Simulation summary

Calculations on ScFeSi in P4/nmm with DFT-r2SCAN yield an a-axis length of 3.935 Å and a lattice constant c of 5.981 Å.
Calculations on TiCu₂Sb in No. 123 with DFT-r2SCAN yield an a-axis length of 3.907 Å and a lattice constant c of 4.011 Å.